Computed values

diffusion of O along the Σ11 (113)[1-10] symmetric tilt GB in fcc Al | r²SCAN (remark: this method missed its lab check) | E(substitutional O) − E(most stable O state there): 0.55 eV | interstitial O energy relative to the most stable O site there: 0.00 eV